When Al3Ga5P4As4 (space group P-1) is calculated with HSE06 (remark: doubtful: this method may have relaxed the cell to another structure than the given one), the ΔE_f is -0.14 eV atom⁻¹. We ran PBEsol on AlIn2Ga5As7Sb (space group Pm) and found that its ΔE_f is -0.23 eV atom⁻¹. When Ca6HfSe2S6 (space group Fm-3m) is calculated with r²SCAN, the ΔE_f is -2.28 eV atom⁻¹. We ran MACE-MPA-0 (machine-learned potential) on Ni2CuAuTe8 (space group C2/m) and found that its ΔE_f is -0.15 eV atom⁻¹. When TiMo8 (space group C2/m) is calculated with HSE06 (remark: doubtful: it includes the strain energy of another functional's geometry), the ΔE_f is -0.08 eV atom⁻¹. When La4IrRh3Au2 (space group Cm) is calculated with r2SCAN+SOC (remark: doubtful: it includes the strain energy of another functional's geometry), the ΔE_f is -0.79 eV atom⁻¹. When CuCoS2 (space group R-3m) is calculated with MACE-MPA-0 (machine-learned potential), the ΔE_f is -0.29 eV atom⁻¹. We ran MACE-MPA-0 (machine-learned potential) on Ta5Ti3C8 (space group R3m) and found that its ΔE_f is -0.76 eV atom⁻¹. When Ta6W2SeSTe14 (space group Pm) is calculated with PET-MAD-S 1.6 (machine-learned potential) (remark: doubtful: it includes the strain energy of another functional's geometry), the ΔE_f is -0.37 eV atom⁻¹. When W3Ga (space group Pm-3n) is calculated with PBEsol, the ΔE_f is 0.03 eV atom⁻¹. We ran PET-OMat-S (machine-learned potential) on Sr2Zn2InGa5 (space group C2) and found that its ΔE_f is -0.37 eV atom⁻¹. When YPtZnAl2 (space group I4mm) is calculated with TM (remark: doubtful: it includes the strain energy of another functional's geometry), the ΔE_f is -0.70 eV atom⁻¹. We ran HSE06 on Zn3S2Te (space group P3m1) and found that its ΔE_f is -0.76 eV atom⁻¹. When Cd2HgS2Te (space group Imm2) is calculated with HSE06, the ΔE_f is -0.55 eV atom⁻¹. When ordered GaSe0.75S0.25 (space group Cm) is calculated with rev-vdW-DF2, the ΔE_f is -0.60 eV atom⁻¹. When TiVInC (space group P6_3mc) is calculated with HSE06 (remark: doubtful: it includes the strain energy of another functional's geometry), the ΔE_f is -0.63 eV atom⁻¹. When RbScTe2 (space group P6_3/mmc) is calculated with GAM (remark: doubtful: it includes the strain energy of another functional's geometry), the ΔE_f is -0.87 eV atom⁻¹. When Pd3AuBi2Sb6 (space group R-3) is calculated with r2SCAN+SOC (remark: doubtful: it includes the strain energy of another functional's geometry), the ΔE_f is -0.23 eV atom⁻¹. When Al4GaB5P8As2 (space group Cm) is calculated with MACE-MPA-0 (machine-learned potential), the ΔE_f is -0.13 eV atom⁻¹. We ran r²SCAN on La3Y2LuO9 (space group P3m1) and found that its ΔE_f is -3.49 eV atom⁻¹. We ran PET-MAD-S 1.6 (machine-learned potential) on La2PdPtGa4Al8 (space group I4/mmm) and found that its ΔE_f is -0.71 eV atom⁻¹. We ran PET-MAD-S 1.6 (machine-learned potential) on RuCu2Al6 (space group P-3m1) and found that its ΔE_f is -0.27 eV atom⁻¹. We ran PET-OMAD-S+D3(BJ) (machine-learned potential) on Mg2SnSiN4 (space group I-42m) and found that its ΔE_f is -0.92 eV atom⁻¹. When CSi4 (space group Imm2) is calculated with PET-MAD-S 1.6 (machine-learned potential), the ΔE_f is 0.15 eV atom⁻¹. We ran r2SCAN+SOC on Pd2Sn (space group P-62m) and found that its ΔE_f is -0.52 eV atom⁻¹. When BaFeNiP2O8 (space group R3) is calculated with GAM (remark: doubtful: it includes the strain energy of another functional's geometry), the ΔE_f is -1.89 eV atom⁻¹. When Si4GeSn3 (space group P3m1) is calculated with PBEsol, the ΔE_f is 0.13 eV atom⁻¹. We ran PBEsol on Hf4Ru5Sn (space group P4/mmm) and found that its ΔE_f is -0.66 eV atom⁻¹. When HfCo2Ga (space group P6_3/mmc) is calculated with MACE-MPA-0 (machine-learned potential), the ΔE_f is -0.40 eV atom⁻¹. When ScTiPd2 (space group P4/mmm) is calculated with r²SCAN, the ΔE_f is -0.69 eV atom⁻¹. We ran r2SCAN+SOC on Nb2W2Mo3C7 (space group P3m1) (remark: doubtful: it includes the strain energy of another functional's geometry) and found that its ΔE_f is -0.22 eV atom⁻¹. We ran SOGGA on Ba2UMnS6 (space group Fm-3m) and found that its ΔE_f is -1.47 eV atom⁻¹.